First-principles data

When the Si vacancy plus 3 H near the interface of SiO2 on Si0.75Ge0.25(001) pseudomorphic to Si (3.5 Å from interface 1 on the Si0.75Ge0.25 side) is calculated with r²SCAN (remark: one site in one model; a nearby site is lower; a lower state of another sort isn't counted; includes a wider rearrangement of the stack; not checked against measurements), the binding energy (positive if bound) relative to 3 separate atoms of interstitial H 8.3 Å into the Si0.75Ge0.25 (Fermi level at the VBM of Si0.75Ge0.25) is 5.98 eV and the binding energy (positive if bound) relative to 3 separate atoms of interstitial H 8.3 Å into the Si0.75Ge0.25 (Fermi level at mid-gap of Si0.75Ge0.25) is 6.57 eV.